At the RPBE//rev-vdW-DF2 level, Nb4O5 in P4_2/nmc (remark: not checked against measurements; open d shells are described poorly without a U) shows a Gibbs free energy of formation at 200 °C from solid Nb and O2 gas at 1 bar (harmonic approximation) of -1.691 eV atom⁻¹, a Gibbs free energy of formation at 300 °C from solid Nb and O2 gas at 1 bar (harmonic approximation) of -1.635 eV atom⁻¹ and a Gibbs free energy of formation at 400 °C from solid Nb and O2 gas at 1 bar (harmonic approximation) of -1.580 eV atom⁻¹.